r2SCAN+rVV10 gives the reaction MoOCl4 → MoCl4* + O* on Ru (0001), bare (1.01 nm² cell) (remark: not checked against measurements) a ΔEr for forming the adsorbed products from the non-interacting reactants, with the surface annealed of -5.52 eV.

transition-state theory on ωB97M-V//r2SCAN+rVV10 predicts that trichloro(cyclopentadienyl)hafnium adsorbed on a full inhibitor layer of aniline (bound by aniline + OH* → C6H6N* + H2O; 4.2 per nm²) on OH-terminated amorphous HfO2 (6.7 OH nm⁻²) (1.19 nm² cell, gas at 10 Pa) (remark: not checked against measurements; one patch of a glass that a learned potential made; with estimated vibrations) has a lg θeq for molecular adsorption at 250 °C, with no reactions considered of -8.1.

transition-state theory on optB88-vdW//r2SCAN+rVV10 gives the reaction C3H4F3S* → C3H4F3* + S* at a full inhibitor layer of CF3C2H4SH (bound by CF3C2H4SH → C3H4SF3* + ½ H2; 6.1 per nm²) on Cu (111), bare (1.48 nm² cell) (remark: r2SCAN+rVV10 missed its lab check on layers' densities and losses; a structure isn't fully relaxed; the product can fall back, so it assumes a further step that takes 1 s; the products may lie far above their lowest places; with estimated vibrations) a log₁₀ of the net reaction rate per surface site (s⁻¹) at 150 °C, side reactions ignored of -13.7, a log₁₀ of the net reaction rate per surface site (s⁻¹) at 250 °C, side reactions ignored of -11.1, a log₁₀ of the net reaction rate per surface site (s⁻¹) at 350 °C, side reactions ignored of -9.4 and a log₁₀ of the net reaction rate per surface site (s⁻¹) at 450 °C, side reactions ignored of -8.2.

transition-state theory on HSE06-D3(BJ)//r2SCAN+rVV10 gives the reaction O-[C6H11]* + HfCl4 → O-HfCl3* + [C6H11]Cl at a full inhibitor layer of 3-hexyne (bound by hexyne + H* → C6H11*; 2.7 per nm²), less one molecule per cell, on amorphous WO3 slab with a surface OH density of 4.1 per nm², modeling the native oxide on tungsten (1.46 nm² cell, gas at 10 Pa) (remark: not checked against measurements; from a constrained structure, not a true saddle; its electronic state is in doubt; one patch of a glass that a learned potential made; other bonds change too; with estimated vibrations) a log10 k_fwd (k_fwd in s⁻¹, adsorbed reactant) at 250 °C of -11.1.

transition-state theory on optB88-vdW//r2SCAN+rVV10 gives the reaction MoF6 → MoF6* (between the inhibitors) at a full inhibitor layer of trimethoxy(propyl)silane (bound by Si(nPr)(OMe)3 → SiC5H13O2* + CH2O* + ½ H2; 2.0 per nm²) on Mo (110), bare (1.54 nm² cell, gas at 10 Pa) (remark: not checked against measurements; from a constrained structure, not a true saddle; other bonds change too; the top may be a constrained point on the way into the layer; with estimated vibrations) a log kb (base 10, backward reaction, s⁻¹) at 400 °C of -0.9.

rev-vdW-DF2//r2SCAN+rVV10 predicts that the reaction [C5H14NSi]* + CoCp(CO)2 → C5H5* + [C5H14NSi]Co(CO)2* (CoCp(CO)2 = dicarbonyl(cyclopentadienyl)cobalt) at a full inhibitor layer of (dimethylamino)trimethylsilane (bound by SiMe3(NMe2) → SiC5H14N* + ½ H2; 2.0 per nm²), less one molecule per cell, on Co (0001), bare (1.47 nm² cell) (remark: not checked against measurements; from a constrained structure, not a true saddle) has a ΔE‡ relative to the separated reactants of -0.09 eV and an activation barrier from the adsorbed state of 2.63 eV.

transition-state theory on r2SCAN+rVV10 predicts that the reaction N-H* + Ru(EtCp)(NC4H4) → N-Ru(EtCp)* + pyrrole (Ru(EtCp)(NC4H4) = (ethylcyclopentadienyl)(pyrrolyl)ruthenium) on a-Si3N4 with 4.3 NH2/nm² and 4.3 NH/nm² (1.16 nm² cell, gas at 10 Pa) (remark: this method missed its lab check on sticking probabilities; an upper limit; its edge-sharing tetrahedra may be unusually reactive; one patch of a glass that a learned potential made; the slab has a lower form) has a log₁₀ of the net reaction rate per surface site (s⁻¹) at 150 °C, side reactions ignored of -5.6, a log₁₀ of the net reaction rate per surface site (s⁻¹) at 250 °C, side reactions ignored of -4.8, a log₁₀ of the net reaction rate per surface site (s⁻¹) at 350 °C, side reactions ignored of -4.2 and a log₁₀ of the net reaction rate per surface site (s⁻¹) at 450 °C, side reactions ignored of -3.8.

transition-state theory on optB88-vdW//r2SCAN+rVV10 predicts that the reaction [C3H4F3S]* + MoCl5 → Cl* + [C3H4F3S]MoCl4 at a full inhibitor layer of CF3C2H4SH (bound by CF3C2H4SH → C3H4SF3* + ½ H2; 5.6 per nm²), less one molecule per cell, on clean (100)-oriented TiN surface (1.78 nm² cell, gas at 10 Pa) (remark: not checked against measurements; in the adsorbed product the ligand only bridges to the surface; other bonds change too; with estimated vibrations) has an Arrhenius desorption energy E_des of the gaseous product, T = 400 °C of 1.24 eV and a lg(k_des/s⁻¹) for gaseous product desorption, T = 400 °C of 12.0.

rev-vdW-DF2//r2SCAN+rVV10 predicts that the reaction MoO2Cl2 → MoO2Cl* + Cl* at a full inhibitor layer of aniline (bound by aniline → C6H6N* + H*; 3.6 per nm²), less one molecule per cell, on bare CoSi2(111) slab with a Si-Co-Si top trilayer (1.10 nm² cell) (remark: not checked against measurements) has a ΔEr for forming the adsorbed products from the non-interacting reactants of -2.83 eV.

transition-state theory on optB88-vdW//r2SCAN+rVV10 gives the reaction [C4H9S]* + HfCp(NMe2)3 → NMe2* + [C4H9S]Hf(C5H5)(NMe2)2 (HfCp(NMe2)3 = (cyclopentadienyl)tris(dimethylamido)hafnium) at a full inhibitor layer of butanethiol (bound by BuSH → C4H9S* + ½ H2; 6.1 per nm²), less one molecule per cell, on W (110), bare (1.48 nm² cell, gas at 10 Pa) (remark: not checked against measurements; from a constrained structure, not a true saddle; the final products' energy is unknown; the reference layer relaxed to a lower form; with estimated vibrations) a log₁₀ of the net reaction rate per surface site (s⁻¹) at 150 °C, side reactions ignored of -94.3, a log₁₀ of the net reaction rate per surface site (s⁻¹) at 250 °C, side reactions ignored of -77.6 and a log₁₀ of the net reaction rate per surface site (s⁻¹) at 350 °C, side reactions ignored of -66.3.

HSE06-D3(BJ)//r2SCAN+rVV10 predicts that bis(ethylcyclopentadienyl)ruthenium adsorbed on a full inhibitor layer of (dimethylamino)trimethylsilane (bound by SiMe3(NMe2) → SiMe3(NMe2)*; 0.9 per nm²) on F-terminated amorphous Al2O3 (7.2 F nm⁻²) (1.11 nm² cell) (remark: not checked against measurements; crowded by its periodic images; one patch of a glass that a learned potential made; the slab has a lower form) has an adsorption energy for molecular (undissociated) adsorption, negative if favourable of -1.17 eV.

transition-state theory on r2SCAN+rVV10 predicts that the reaction MoO2Cl2 → MoO2Cl* + Cl* at a full inhibitor layer of acetic acid (bound by AcOH → C2H3O2* + ½ H2; 5.2 per nm²) on bare cubic TaN(100), distorted (1.54 nm² cell, gas at 10 Pa) (remark: not checked against measurements; no saddle was found; the adsorbed precursor is ionized, so this holds only at about one per cell; the ideal slab's distortion is peculiar to this cell; the product can fall back, so it assumes a further step that takes 1 s; the products lie above the transition state; with estimated vibrations) has a log₁₀ of the net reaction rate per surface site (s⁻¹) at 250 °C, side reactions ignored of -23.8, a log₁₀ of the net reaction rate per surface site (s⁻¹) at 400 °C, side reactions ignored of -21.8 and a log₁₀ of the net reaction rate per surface site (s⁻¹) at 550 °C, side reactions ignored of -20.6.

transition-state theory on r2SCAN+rVV10 gives the reaction [C6H6O3P]* + Ru(tmm)(CO)3 → [C6H6O3P]Ru(tmm)(CO)2* + CO (Ru(tmm)(CO)3 = tricarbonyl(trimethylenemethane)ruthenium) at a full inhibitor layer of phenylphosphonic acid (bound by PhPO3H2 + OH* → PC6H6O3* + H2O; 3.4 per nm²), less one molecule per cell, on OH-terminated amorphous SiO2 (4.1 OH nm⁻²) (1.45 nm² cell, gas at 10 Pa) (remark: not checked against measurements; an unconfirmed saddle; one patch of a glass that a learned potential made; the slab has a lower form; with estimated vibrations) a log₁₀ of the net reaction rate per surface site (s⁻¹) at 150 °C, side reactions ignored of -12.1, a log₁₀ of the net reaction rate per surface site (s⁻¹) at 250 °C, side reactions ignored of -9.9 and a log₁₀ of the net reaction rate per surface site (s⁻¹) at 350 °C, side reactions ignored of -8.3.

optB88-vdW//r2SCAN+rVV10 gives H2 adsorbed on a full inhibitor layer of butylphosphonic acid (bound by BuPO3H2 → PC4H10O3* + H*; 3.8 per nm²) on clean (001) surface of C54-TiSi2 (1.57 nm² cell) (remark: r2SCAN+rVV10 missed its lab check on layers' densities and losses; the slab has a lower form) an adsorption energy for molecular (undissociated) adsorption, negative if favourable of -0.06 eV.

rev-vdW-DF2//r2SCAN+rVV10 gives H2 adsorbed on Cu2O(100) with 5.6 bridging OH per nm² (a model of copper's native oxide), carrying the product of O-H* + Ru(dmpd)2 → O-Ru(dmpd)* + Hdmpd (1.43 nm² cell) (remark: not checked against measurements; a bond of the adsorbed molecule is much longer than in the gas; the precursor's own reaction is doubtful; the reference surface relaxed to a lower form) an adsorption energy for molecular (undissociated) adsorption, negative if favourable of -0.09 eV.

rev-vdW-DF2//r2SCAN+rVV10 predicts that the reaction Si-H* + MoOCl4 → Si-MoOCl3* + HCl on hydrogen-terminated silicon (110) surface with one H atom on each topmost Si (1.25 nm² cell) (remark: r2SCAN+rVV10 missed its lab check on barriers; a lower path may exist; a spin crossing wasn't calculated; an electron probably moves on adsorption; its electronic state is in doubt) has an activation barrier from the adsorbed state of 1.48 eV.

transition-state theory on r2SCAN+rVV10 predicts that the reaction MoF6 → MoF5* + F* on GaN(0001) with θ(OH) = 0.75 and θ(H2O) = 0.25 per top-layer Ga atom (1.05 nm² cell, gas at 10 Pa) (remark: this method missed its lab check on sticking probabilities; includes a surface proton's move; other bonds change too; the polar slab has an unscreened field; the product can fall back, so it assumes a further step that takes 1 s; the saddle may be that of another motion; the slab has a lower form; with estimated vibrations) has a log₁₀ of the net reaction rate per surface site (s⁻¹) at 150 °C, side reactions ignored of -1.6, a log₁₀ of the net reaction rate per surface site (s⁻¹) at 250 °C, side reactions ignored of 1.3, a log₁₀ of the net reaction rate per surface site (s⁻¹) at 350 °C, side reactions ignored of 1.2 and a log₁₀ of the net reaction rate per surface site (s⁻¹) at 450 °C, side reactions ignored of -0.9.

HSE06-D3(BJ)//r2SCAN+rVV10 gives the reaction O-H* + Ru(cymene)(chd) → O-Ru(cymene)(chd·H)* (Ru(cymene)(chd) = (1,3-cyclohexadiene)(p-cymene)ruthenium) on Mo native oxide, modeled as a-MoO3 with 4.1 OH/nm² (1.46 nm² cell) (remark: r2SCAN+rVV10 missed its lab check on barriers; a lower path may exist; from a constrained structure, not a true saddle; one patch of a glass that a learned potential made) an activation barrier from the adsorbed state of 1.59 eV and a ΔE‡ relative to the separated reactants of -0.21 eV.

r2SCAN+rVV10 gives the reaction BuSH → SBu* + H* (by S-H scission; BuSH = butanethiol) on clean (110)-oriented NiAl surface (0.92 nm² cell) (remark: this method missed its lab check on barriers; an unconfirmed saddle) an activation barrier from the adsorbed state of 0.25 eV and a ΔE‡ relative to the separated reactants of -0.72 eV.

transition-state theory on rev-vdW-DF2//r2SCAN+rVV10 predicts that the reaction O-[C6H11]* + HfCl4 → O-HfCl3* + [C6H11]Cl* at a full inhibitor layer of 3-hexyne (bound by hexyne + H* → C6H11*; 2.8 per nm²), less one molecule per cell, on wz-CoO(0001) with 5.7 bridging OH nm⁻², as a model of the native oxide on cobalt (1.40 nm² cell, gas at 10 Pa) (remark: not checked against measurements; an unconfirmed saddle; this method nearly closes the oxide's gap; with estimated vibrations) has a log10 k_fwd (k_fwd in s⁻¹, adsorbed reactant) at 250 °C of -13.2.

transition-state theory on r2SCAN+rVV10 gives the reaction HfCl4 → HfCl3* + Cl* at a full inhibitor layer of aniline (bound by aniline → aniline*; 1.3 per nm²), less one molecule per cell, on Ir (111), bare (1.59 nm² cell, gas at 10 Pa) (remark: not checked against measurements; with estimated vibrations) an activation energy of the reaction from the adsorbed state, from the local Arrhenius slope at 250 °C of 0.54 eV, a log10 of the prefactor of the reaction from the adsorbed state in s⁻¹ at 250 °C of 13.1, a log10 k_fwd (k_fwd in s⁻¹, adsorbed reactant) at 250 °C of 7.9, a log kb (base 10, backward reaction, s⁻¹) at 250 °C of 10.2 and a log10 of the forward turnover frequency in s⁻¹ at 250 °C, neglecting the reverse reaction of 4.1.

transition-state theory on optB88-vdW//r2SCAN+rVV10 (no better than guessing on published processes) predicts that the initial uptake of (1,3-cyclohexadiene)(p-cymene)ruthenium with no inhibitor on clean (111) surface of platinum in comparison with amorphous SiO2 bearing 4.1 OH per square nanometer (precursor at 10 Pa) (remark: r2SCAN+rVV10 missed its lab check on sticking probabilities; first steps on ideal surfaces, not a film's selectivity; one patch of a glass that a learned potential made; the limits are for a further step that takes 1 s or no time; the slab has a lower form; this approach missed its lab check on selectivity; uptake on Pt(111) may be too high; uptake on SiO2 may be too low) has a lower bound on the uptake rate on Pt(111) relative to that on SiO2 at 150 °C, as log10 of 0.0, a lower bound on the uptake rate on Pt(111) relative to that on SiO2 at 250 °C, as log10 of 0.0, a lower bound on the uptake rate on Pt(111) relative to that on SiO2 at 350 °C, as log10 of 0.4, a log10(uptake rate on Pt(111) / uptake rate on SiO2) at 150 °C, upper limit of 4.1, a log10(uptake rate on Pt(111) / uptake rate on SiO2) at 250 °C, upper limit of 7.2 and a log10(uptake rate on Pt(111) / uptake rate on SiO2) at 350 °C, upper limit of 8.7.